Simulation summary

[HSE06 + SOC] monoclinic Ag2S3Si (P2_1/c, monoclinic), electrons in the conduction band: Seebeck coefficient S at T = 900 K and doping concentration 1e+18 cm⁻³ = -473 uV/K, Seebeck coefficient S at T = 900 K and doping concentration 1e+19 cm⁻³ = -279 uV/K, Seebeck coefficient S at T = 900 K and doping concentration 1e+20 cm⁻³ = -116 uV/K
[r2SCAN+U] olivine-type CoMgO4Si, at a temperature of 600 K: frequency ω at which the normalized cumulative κ_L of 100 nm grains reaches 50% = 103 cm^-1, frequency ω at which the normalized cumulative κ_L of 100 nm grains reaches 90% = 343 cm^-1
[r2SCAN + SOC] Sc2GeTe4 (C2/m) (remark: The undoped crystal's own electrons and holes change the coefficient by 10 μV/K or more up to 10¹⁹ per cm³ at 600 K and up to 10²⁰ at 900 K, and the second set's often at heavier doping and lower temperature too. Those values, of which some even have their sign reversed, hang on the gap, and on giving electrons and holes the same relaxation time. r2SCAN usually makes a gap too narrow. HSE06 gives these bands a gap of 0.66 eV): intrinsic S at T = 300 K (DOS scattering model) = -131 uV/K, intrinsic S at T = 600 K (DOS scattering model) = -31 uV/K, intrinsic S at T = 900 K (DOS scattering model) = -19 uV/K
[r2SCAN meta-GGA] monoclinic MgNaO6WY (P2_1, monoclinic): computed E_g (nonpolar reference) = 3.64 eV